DFT results

r²SCAN+rVV10 run on AgHgBrF2 in P2_1/m, no. 11 finished: number of electrons in occupied 2p states per F atom = 5.7, F 2p-band center vs. VBM (occupied states) = -3.72 eV
HSE06 run on Ca2CuO3 in Immm finished: calculated smallest direct band-gap energy E_g,dir = 3.68 eV
r²SCAN run on intermetallic YCu2Zn in Pnma, no. 62 finished: R(450 nm) = 55 %, R(550 nm) = 52 %, R(633 nm) = 59 %, R(650 nm) = 60 %
r²SCAN run on intermetallic PdAl2 in I4/mmm, no. 139 finished: R(450 nm) = 56 %, R(550 nm) = 51 %, R(633 nm) = 56 %, R(650 nm) = 58 %
r²SCAN run on intermetallic CoNi2Pt in I4/mmm, no. 139 finished: magnetic polarization J = 0.95 T, spin polarization of the density of states at the Fermi level = -72 %
r²SCAN run on Sc4PdZnAl2 in R-3m finished: absolute value of the nuclear quadrupole coupling constant of zinc = 1.65 MHz, highest pure quadrupole resonance frequency of zinc = 0.494 MHz, electric field gradient (EFG) V_zz at aluminum nuclei = -0.05 ×10²¹ V/m², quadrupole asymmetry parameter for aluminum = 0.00, absolute value of the nuclear quadrupole coupling constant of aluminum = 0.160 MHz, highest pure quadrupole resonance frequency of aluminum = 0.048 MHz
HSE06 run on CuCo2(PO4)2 in P-1, no. 2 finished: size of the largest magnetic moment inside any cobalt atomic sphere = 2.60 μB, size of the largest magnetic moment inside any copper atomic sphere = 0.76 μB
r²SCAN+U run on BaMn3(P2O7)2 in P2_1/c, no. 14 finished: ⟨q_Bader⟩(Ba) = 1.71 e, ⟨q_Bader⟩(Mn) = 1.62 e, ⟨q_Bader⟩(P) = 3.87 e, ⟨q_Bader⟩(O) = -1.57 e
r²SCAN run on Co2Pd5Pt5 in C2/m finished: magnetic polarization J = 0.50 T, spin polarization of the density of states at the Fermi level = -32 %
r²SCAN run on SrRhPdSb2 in P4/nmm finished: electric field gradient (EFG) V_zz at palladium nuclei = -1.67 ×10²¹ V/m², quadrupole asymmetry parameter for palladium = 0.00, absolute value of the nuclear quadrupole coupling constant of palladium = 26.7 MHz, highest pure quadrupole resonance frequency of palladium = 8.01 MHz
r²SCAN run on cobalt manganese ruthenium nitride CoMn2RuN4 in P1, no. 1 finished: stiffness matrix element C44 = 68.2 GPa, stiffness matrix element C55 = 67.2 GPa, stiffness matrix element C66 = 73.9 GPa, stiffness matrix element C14 = 1.8 GPa, stiffness matrix element C15 = 4.3 GPa, stiffness matrix element C16 = 0.9 GPa
r²SCAN run on intermetallic Sc2Hf2Rh3 in R-3m, no. 166 finished: ΔH_f = -0.86 eV per atom
r²SCAN run on Y2Ni4GeP3 in P4mm, no. 99 finished: R(450 nm) = 42 %, R(550 nm) = 44 %, R(633 nm) = 47 %, R(650 nm) = 49 %
r²SCAN run on intermetallic SrSc2Mg9 in R-3m, no. 166 finished: ⟨q_Bader⟩(Sr) = 1.25 e, ⟨q_Bader⟩(Sc) = 1.07 e
r²SCAN run on Ca2IrC in P4/mmm finished: electric field gradient (EFG) V_zz at calcium nuclei = -7.47 ×10²¹ V/m², quadrupole asymmetry parameter for calcium = 0.67, absolute value of the nuclear quadrupole coupling constant of calcium = 7.37 MHz, highest pure quadrupole resonance frequency of calcium = 1.50 MHz, electric field gradient (EFG) V_zz at carbon nuclei = -5.45 ×10²¹ V/m², quadrupole asymmetry parameter for carbon = 0.00
r²SCAN run on intermetallic TiIr4Zn3 in I4/mmm, no. 139 finished: unscreened plasma energy of the conduction electrons = 5.56 eV, minimum unscreened ħω_p over polarizations = 5.41 eV, lowest plasmon energy ħω_pl = 20.01 eV, total solar absorptance of an opaque surface = 44 %, visible light transmission (VLT) through a 10 nm film = 20 %, width of the hyperbolic frequency range = 0.00 eV